r2SCAN gives HfMnZn2 intermetallic (space group P21/m) an enthalpy of formation of -0.2 eV atom⁻¹.
r²SCAN+rVV10 predicts that bismuth aluminum selenide (BiAl2Se5) (space group R-3m) has an enthalpy of formation of -0.6 eV atom⁻¹.
r²SCAN+rVV10 predicts that lanthanum palladium sulfide (La2PdS5) (space group Pmc21) has an enthalpy of formation of -1.7 eV atom⁻¹.
r2SCAN gives tungsten molybdenum nitride (WMo3N6) (space group P21/m) an enthalpy of formation of -0.4 eV atom⁻¹.